crystal  space group  functional  result
Ti$_{2}$CH$_{2}$  P$\bar{3}$m1  DFT-r2SCAN  computed band-gap energy 0.00 eV
La$_{2}$Ru  Fm$\bar{3}$m  DFT-PBE  ΔE$_{f}$ -0.17 eV atom⁻¹
HfO2: monoclinic HfO2 with 3 O added, in charge state −2, structure bb3a27  -  Ours   (PBEsol)  total energy change from the initial state -0.66 eV
Cs$_{8}$S$_{11}$  Pm  r2SCAN+rVV10  ΔE$_{f}$ -1.02 eV atom⁻¹